Simulation summary

## Cu (Fm-3m, No. 225), substitutional-interstitial Mn-H pair (Mn on the Cu site), 108-site supercell, 4.01 Å apart, sharing 1 host neighbour, H beside 6 Cu
r²SCAN results
remark: not checked against measurements
binding energy of the complex (positive if association is favoured): 0.008 eV